Calculated properties

We ran the study of a defect (r2SCAN+rVV10, against HSE06's band edges) on interstitial S in In2AsP (P-4m2) and found that its E$_f$(defect) at E$_F$ = (E$_V$ + E$_C$)/2 for the most favorable chemical potentials is 1.96 eV and its midgap interstitial formation energy E$_{form}$ relative to the elemental phase is 1.15 eV.
When Rh on S's site in KSO2Br (Pmmn) is calculated with the study of a defect (r2SCAN+rVV10, against HSE06's band edges), the E$_f$(defect) at E$_F$ = (E$_V$ + E$_C$)/2 for the most favorable chemical potentials is 5.39 eV.
When interstitial H in HgGaSbTe (R3m) is calculated with the study of a defect (r2SCAN+rVV10, against HSE06's band edges), the E$_f$(defect) at E$_F$ = (E$_V$ + E$_C$)/2 for the most favorable chemical potentials is 1.56 eV.
We ran the study of a defect (r2SCAN, against HSE06's band edges) on interstitial Ag in NiSi64 (R-3m) and found that its E$_f$(defect) at E$_F$ = (E$_V$ + E$_C$)/2 for the most favorable chemical potentials is 2.29 eV and its midgap interstitial formation energy E$_{form}$ relative to the elemental phase is 2.29 eV.